DFT results

Task: estimate the HSE06-D3(BJ)//r2SCAN+rVV10 result for the reaction GeH2* → GeH* + H* (decomposition of an adsorbed fragment; the group's H moves to a surface Si atom that is two bonds from its site) bridging the two atoms of one dimer (Si and Si) on (001)-(2×1) surface of Si, clean away from the reaction site (2.36 nm² cell) (remark: r2SCAN+rVV10 missed its lab check on barriers; the path was followed in a higher electronic state).
Answer: activation energy 0.92 eV and reverse activation barrier Ea(rev) 1.19 eV

Q: What does RPBE//r2SCAN+rVV10 give for the etch step (*O)2(*S)SiF + CH3F(g) → (*O)2SiF2 + *S(CH3) (CH3F breaking the Si-S back bond; S in place of one of the site's O neighbours) on single-silanol-terminated (101) surface of α-cristobalite SiO2 with a hydroxyl density of 4.9 nm⁻² (1.63 nm² cell) (remark: r2SCAN+rVV10 missed its lab check on barriers)?
A: The activation barrier relative to the adsorbed reactants is 1.79 eV and the relative TS energy (separated reactants = 0) is 1.76 eV.

Q: What does ωB97M-V//r2SCAN+rVV10 give for the etch step (*Ge)(*GeCl)(*Si)SiCl + HCl(g) → (*Ge)(*Si)SiCl2 + *GeHCl (HCl breaking the Si-Ge dimer bond) on Si0.5Ge0.5(100)-(2×1), with one Cl on each dimer atom (1.22 nm² cell) (remark: r2SCAN+rVV10 missed its lab check on barriers; one random arrangement of the alloy)?
A: The activation barrier relative to the adsorbed state is 1.85 eV, the transition-state energy vs. reactants at infinite separation is 1.69 eV, the barrier height for the reverse reaction is 1.91 eV and the max_(i<j) (Ej − Ei) along the reaction path is 1.85 eV.